Simulation summary

compound & space group & functional & density of states within about 0.4 eV of the Fermi level [states/eV per atom] & energy of mixing from Sc6Zn5Si and Sc6Cd5Si in the Cmmm structure [meV/atom] \\
\hline
orthorhombic Sc$_6$ZnCd$_4$Si & Amm2 & r2SCAN meta-GGA & 0.722 & 18.54 \\